DFT results

Ti6Sn7O26 (space group C2/c), gap: HSE06, wavelength: 589, thickness: 500 | an independent-particle absorption spectrum (r2SCAN, shifted to HSE06's gap) | calculated height of the onset of absorption above the band gap: 0.16 eV | refractive index at 589 nm: 2.20 | birefringence at 589 nm: 0.047
BeAlRhSe4 (space group Imma, no. 74) | r²SCAN | bulk modulus: 88 GPa
Sr5P3H (space group P63/mcm, no. 193) | DD-RSH-CAM with spin-orbit coupling | calculated excess of the least direct gap over the band gap by DD-RSH-CAM: 0.10 eV
HgCd2BeTe4 (space group P-4m2, no. 115) | r2SCAN+rVV10 | density: 6.26 g/cm³ | energy above competing phases: 49 meV/atom | cohesive energy: 2.53 eV/atom
AuAlGeTe4 (space group I-4, no. 82) | HSE06+D3 | calculated band gap: 0.7 eV
Lu2YN3 (space group Immm, no. 71), temperature: 300, grain: 50 | Boltzmann equation in PET-MAD, on a structure that the potential relaxed and DFT didn't | share of the lattice thermal conductivity that is tunnelling between modes at 300 K by the Boltzmann equation in a learned potential: 1.00 % | share of the heat-carrying phonons' scattering that is by four-phonon collisions at 300 K by the Boltzmann equation in a learned potential: 7.0 % | free path beyond which half of the heat is carried at 300 K by the Boltzmann equation in a learned potential: 89.3 nm | lattice thermal conductivity along a at 300 K by the Boltzmann equation in a learned potential: 21.20 W/(m K) | lattice thermal conductivity along b at 300 K by the Boltzmann equation in a learned potential: 17.28 W/(m K) | lattice thermal conductivity along c at 300 K by the Boltzmann equation in a learned potential: 18.25 W/(m K)
HfTaCAs (space group P-6m2) | GGA-PBEsol | bulk modulus: 213 GPa
Cd9Ga4Te11 (space group Pmm2) | r2SCAN+rVV10 | shear modulus: 16 GPa | Young's modulus: 42 GPa
(HXe)(BO) (space group R3m, no. 160) | r2SCAN+rVV10 | formation energy: 0.4 eV/atom
GaAlSb2 (space group P-4m2) | PBEsol, with HSE06's band energies | weighted electron mobility, the mobility times the density-of-states mass to the power 3/2: 480 cm²/(V s) | electron mobility along c, where the crystal is tetragonal, trigonal or hexagonal: 4100 cm²/(V s)
IrP2 (space group P21/c, no. 14) | HSE06 | calculated least direct gap: 2.12 eV
Cu9Be4AuSi4B2S20 (space group I-4, no. 82) | r²SCAN | lattice thermal conductivity in its best direction at 300 K by the Boltzmann equation in r2SCAN: 1.26 W/(m K)
RuGaAl (space group Fdd2), (113) surface | r²SCAN (remark: may be polar) | surface energy: 1.9 J/m2
Cu2ZnSiS4 (space group I-42m, no. 121), temperature: 300 | Boltzmann equation in PET-MAD, on a structure that the potential relaxed and DFT didn't | share of the lattice thermal conductivity that is tunnelling between modes at 300 K by the Boltzmann equation in a learned potential: 2.88 % | share of the heat-carrying phonons' scattering that is by four-phonon collisions at 300 K by the Boltzmann equation in a learned potential: 17.8 % | free path beyond which half of the heat is carried at 300 K by the Boltzmann equation in a learned potential: 117.4 nm | lattice thermal conductivity along a at 300 K by the Boltzmann equation in a learned potential: 5.05 W/(m K) | lattice thermal conductivity along b at 300 K by the Boltzmann equation in a learned potential: 5.05 W/(m K) | lattice thermal conductivity along c at 300 K by the Boltzmann equation in a learned potential: 4.76 W/(m K)
CdVO3 (space group Pnma, no. 62) | HSE06, on the structure from r2SCAN+U, of the electrons alone, at long wavelengths | birefringence: 0.033 | refractive index: 2.007
Zn2GaGeI3 (space group Pmm2, no. 25) | r²SCAN | shear modulus: 14 GPa | Young's modulus: 35 GPa